{"compound": "In2LaBa2Sb4", "space_group": "C2/m", "method": "r2SCAN+rVV10", "CIELAB lightness L*": 70, "CIELAB a*": -2, "CIELAB b*": -5, "C*": 5}
{"compound": "CuSrSbOSe2", "space_group": "P2_1/m", "method": "r²SCAN", "zz component of the Sr electric-field-gradient tensor in its principal axis system [×10²¹ V/m²]": -3.55, "asymmetry parameter η of the Sr EFG tensor": 0.31, "magnitude of the Sr quadrupole coupling constant [MHz]": 26.2, "highest-frequency Sr NQR line [MHz]": 4.33, "zz component of the Cu electric-field-gradient tensor in its principal axis system [×10²¹ V/m²]": -1.53, "asymmetry parameter η of the Cu EFG tensor": 0.73}